Calculated properties

SrCu intermetallic in P63/mmc
functional: DFT-LDA
cell volume per atom: 28 Å³/atom

TiV2NbO8 in P2/m
functional: WC
theoretical band-gap energy: 0.0 eV